DFT results

Task: estimate the RPBE ΔSCF on r2SCAN+rVV10 geometries result for a surface Cu atom (bonded to 9 Cu, and to Mo of the adsorbate; 0.1 Å above the adsorbate-free surface's top heavy atom) beside the adsorbed product of the step MoO2Cl* → MoO2* + Cl* (earlier: MoO2Cl2 dissociates at its bond to Cl) on bare Cu(111) (coverage 1.14 per nm²) (remark: its lab check passed, but had no case like this; the product may have lower forms).
Answer: Fermi-referenced Cu 2p3/2 XPS binding energy calibrated to a single measured peak 932.51 eV and ΔE_B(Cu 2p3/2) relative to the substrate line -0.30 eV